Calculated properties

Formula & Space group & Case & Method & Remark & Result \\
\hline
Mg3NiO4 & Cmcm, #63 & - & r2SCAN+U & - & formation enthalpy -2.50 eV atom⁻¹ \\
SrYScHf2N5 & R3m, #160 & - & DFT-r2SCAN & - & density 8.18 g/cm³; formation energy ΔE_cp relative to the most competing phases 49 meV/atom; E_coh 6.50 eV atom⁻¹; DOS(E_F) 0.14 per eV per atom \\
YZr4O9 & P1, #1 & (1 2 0) facet & r2SCAN+rVV10 & may be polar & surface energy 1.22 J/m^2 \\
Y4V3SiO16 & C222, #21 & - & r2SCAN+U & the magnetic order is undecided & largest site-resolved magnetic moment 0.18 Bohr magnetons; spontaneous magnetization 0.04 T; magnitude of the spin polarization at the Fermi level 99 %; energetic preference for ferromagnetism over the lowest-lying alternative ordering -1 meV per magnetic atom \\
ordered AgIn0.5Ga0.5O2 & P-3m1, #164 & - & DFT-HSE06 & - & average volume per atom 13.4 Å3/atom \\
Ca4MgTe5 & R-3m, #166 & - & r2SCAN+rVV10 & - & magnetic moment per atom 0.00 Bohr magnetons per atom \\
Sc2ZrS4 & I4/mmm, #139 & (0 0 1) facet & DFT-r2SCAN & - & surface energy 0.65 J/m^2 \\
Ag2S & Cmcm & (010) surface & DFT-r2SCAN & on (010), next to Ag and S & r²SCAN barrier height E_b for dissociative chemisorption of gaseous H2 1.36 eV; energy of dissociatively adsorbed H2 with adjacent fragments, using the r²SCAN functional 1.13 eV \\
CuVS3 & Pnma, #62 & - & DFT-r2SCAN & - & K_0 50 GPa \\
MgSi7P2 & I-4m2, #119 & - & GW (G₀W₀@r2SCAN) & - & computed band-gap energy 1.05 eV \\
HfTi5C3 & C2/m, #12 & - & DFT-r2SCAN & - & computed band-gap energy 0.00 eV \\
Sm4RhSn4 & Pnma, #62 & (0 0 1) facet & DFT-r2SCAN & - & surface energy 1.11 J/m^2 \\
FeAs3 & Im-3, #204 & - & DFT-r2SCAN & - & largest site-resolved magnetic moment 1.30 Bohr magnetons; spontaneous magnetization 0.00 T; magnitude of the spin polarization at the Fermi level 0.00 %; energetic preference for ferromagnetism over the lowest-lying alternative ordering -7 meV per magnetic atom \\
RbSc3Ta2W2O16 & P2/c & (100) surface & DFT-r2SCAN & - & ionization energy (IE) calculated with a semilocal XC functional 3.31 eV; electron affinity χ from a semilocal functional -0.52 eV \\
B2SO6 & Ibam, #72 & - & DFT-HSE06 & - & computed direct gap E_g^dir 8.81 eV \\
Rh2BiSb & P21/m, #11 & (0 0 1) facet & DFT-r2SCAN & on (001), next to Rh & activation barrier E_a for H2(ads) dissociation calculated with the r2SCAN functional 0.20 eV; r2SCAN transition-state energy for H2 dissociation -0.04 eV; energy of dissociatively adsorbed H2 with adjacent fragments, using the r²SCAN functional -0.10 eV \\
BaPt4 & R-3m, #166 & - & revTPSS & - & magnetic moment per atom 0.00 Bohr magnetons per atom \\
Sr3MgGeTe2 & P4/nmm, #129 & - & r2SCAN+rVV10 & - & average volume per atom 32.5 Å3/atom \\
pyrite-type GeN2 & - & - & DFT-r2SCAN & - & ion-clamped dielectric constant (r²SCAN) 6.70 \\
CrNiP2 & P63/mmc, #194 & - & DFT-r2SCAN & - & formation enthalpy -0.43 eV atom⁻¹ \\
Cu29S4 & P4mm & - & r2SCAN+rVV10 & - & ⟨γ⟩_Wulff 0.93 J/m^2; percentage of total facet area from the dominant form in the equilibrium morphology 51 %; flatness of the Wulff polyhedron 2.69; elongation ratio of the Wulff shape 1; Wulff shape sphericity Ψ 0.79; formation energy of a 5 nm nanoparticle 0.065 eV atom⁻¹ \\
Ti3Co4Ga & R-3m & (11-20) surface & DFT-r2SCAN & - & adsorption energy of intact H2O (r²SCAN) -0.93 eV \\
BCN & Cc, #9 & - & DFT-r2SCAN & - & K_0 134 GPa \\
BaHfZrOs3PtAl2 & Pmmn, #59 & - & DFT-r2SCAN & - & formation enthalpy -0.66 eV atom⁻¹ \\
TiTa2WP4 & Pmm2, #25 & (0 0 1) facet & RPBE & - & ΔE_N (RPBE) -1.34 eV \\
NdFe4B & P6/mmm, #191 & - & DFT-r2SCAN & - & K_0 130 GPa \\
Pt2PbSn & P-6m2, #187 & - & DFT-r2SCAN & - & density 13.99 g/cm³; formation energy ΔE_cp relative to the most competing phases 25 meV/atom; E_coh 4.80 eV atom⁻¹; DOS(E_F) 0.39 per eV per atom \\
ordered Hg0.5Zn0.5SnP2 & I-4, #82 & - & r2SCAN+rVV10 & - & formation enthalpy -0.13 eV atom⁻¹ \\
NiPdAl2Si2 & P-4m2 & - & DFT-r2SCAN & - & density 5.11 g/cm³; formation energy ΔE_cp relative to the most competing phases 53 meV/atom; E_coh 4.74 eV atom⁻¹; DOS(E_F) 0.22 per eV per atom \\
RbBaVSe4 & Pnma, #62 & - & DFT-r2SCAN & - & elastic shear modulus 13 GPa; elastic modulus (E) 33 GPa \\
RhPtGa & Pnma, #62 & - & DFT-r2SCAN & - & formation enthalpy -0.55 eV atom⁻¹ \\
Hf3CrC3 & Cm & - & DFT-r2SCAN & - & average volume per atom 13.4 Å3/atom \\